First-principles data

Compound; Symmetry; System; Method; Result; observed
NbBe2C2; P63/mmc, hexagonal; -; DFT (r2SCAN); bulk modulus B 251 GPa; -
Ni2Cr2Ge2O9; P-3c1, trigonal; (10-12) slab; r2SCAN+U; surface energy σ 1.8 J/m²; -
MgHfS3; R-3; -; hybrid DFT (HSE06); calculated bandgap energy 2.7 eV; -
TlIn3Te5; R32; -; r2SCAN+rVV10; "crystal density 6.13 g/cc; energy above the lowest-energy combination of other phases 1 meV per atom; cohesive energy (E_coh) 2.98 eV per atom"; -
CaYAs2; R-3m, rhombohedral; spin-orbit: if heavy; DFT (r2SCAN); "logarithmic average phonon frequency ω_log in r2SCAN, including any spin-orbit correction 13.0 meV; λ⟨ω²⟩ (r2SCAN, with any SOC correction) 87 meV²"; -
Ti2NbAg4Au2In; P4/mmm, tetragonal; -; isotropic Eliashberg theory in r2SCAN; Tc (isotropic Migdal–Eliashberg) 4.4 K; -
barium metaniobate; Pbam, orthorhombic; -; r2SCAN+rVV10; magnetization M 0.0 μB per atom; -
Zr5Fe24; I-43m, cubic; -; r2SCAN, Reuss's bound at 300 K; Reuss bulk modulus KR at 300 K (r2SCAN) 141.1 GPa; -
Pd2Cu5Be5; P4/nmm; -; DFT (r2SCAN); "crystal density 7.60 g/cc; energy above the lowest-energy combination of other phases 21 meV per atom; cohesive energy (E_coh) 4.12 eV per atom; density of states at the Fermi energy 0.30 per eV per atom"; -
MgSc4N4; I4/mmm; -; DFT (r2SCAN); "elastic shear modulus 131 GPa; Young modulus 309 GPa"; -
NaI; P63/mmc; -; DFT (r2SCAN); enthalpy of formation -1.4 eV per atom; NaI (Fm-3m): formation enthalpy -288 kJ/mol (298 K)
Bi8Sb; P-3m1, trigonal; -; r2SCAN+rVV10; "elastic shear modulus 19 GPa; Young modulus 51 GPa"; -